DFT results

compound; space group; system; method; remark; result
SnSi₂Ge₃N₈; Pm; -; AM05; -; electron band mass 0.33 m_e
HfMoS3Te; P3m1; at 2 GPa; r²SCAN+D3(BJ); -; mean density of states in a window of roughly ±0.2 eV centred on E_F 0.568 states/eV per atom
Lu₂NbVO₈; I-4; -; DFT (PBEsol); doubtful; hole conductivity effective mass (directional harmonic mean) 2.491 m_e
zinc-blende GaSb; F-43m; -; DFT (PBEsol); -; V/N 28.5 Å³/atom
Cu₃TaSe₃Te; R3m; -; r²SCAN+D3(BJ); -; electron band mass 1.03 m_e
HfPbGe₂O₈; Pmmm; using the HfSnGe₂O₈ cell parameters; r2SCAN meta-GGA; -; "nearest-neighbor distance averaged over all atoms 1.909 Å; avg. NN distance at the Pb site (6 neighbors) 2.095 Å"
La₂HfN; Immm; -; HSE06 hybrid DFT; -; bulk modulus K 59 GPa
BaPtZn; P63/mmc; +1% uniaxial strain along [11-20]; PET-OMat-S (machine-learned potential); -; V/N 27.0 Å³/atom
Y₂AgAuTe; Amm2; -; HSE06 hybrid DFT; -; theoretical E_g 0.00 eV
BaB₂ZrS₃O₃; P1; -; r2SCAN meta-GGA; -; total (electronic + ionic) dielectric constant 11.6
K₄NaAg₃O₄; I-42m; -; DFT (PBEsol); -; V/N 16.7 Å³/atom
CaZrCu₂; P4/mmm; using the CaZrIr₂ cell parameters; AM05; doubtful; average v_F 3.362 10⁵ m/s
MgLi₂SiSe₄; I-42m; -; DFT (PBEsol); -; total (electronic + ionic) dielectric constant 7.6
Ba2CrSbO6; Fm-3m; -; HSE06 hybrid DFT; -; "a 8.038 Å; theoretical density 6.963 g/cc; nearest-neighbor distance averaged over all atoms 2.165 Å; shortest Ba–X distance (X in the first shell) 2.842 Å; longest center-to-vertex distance in the Ba coordination polyhedron 2.842 Å"
TiTaNi₂Al₄; Pmm2; uniaxial [001] strain of -3%, laterally clamped; HSE06 hybrid DFT; -; theoretical E_g 0.00 eV
SnGeSi₆; Cm; -; DFT-LDA; -; ΔH_f 0.06 eV per atom